Calculated properties

initially bare Si(100), with buckled dimers (p(2×2)), then modified (added HF: 1.7 per nm²), recoil ejection of SiF from the surface, kick along the outward normal to the group SiF as a whole, which has 3 Si-Si bonds to the surface and whose Si lies 1.50 Å below the highest atom, 1.18 nm² cell at 0 K by r2SCAN molecular dynamics (remark: not checked against measurements) -> residual outward E_trans of escaped SiF (est., E_recoil = 8.453 eV) 0.35 eV, residual outward E_trans of escaped SiF (est., E_recoil = 9.068 eV) 1.17 eV